At the rSCAN level, monoclinic AgCuO$_{2}$ (C2/m, No. 12) (remark: doubtful: it includes the strain energy of another functional's geometry) shows an energy relative to the Pmmm structure of 1.37 meV/atom.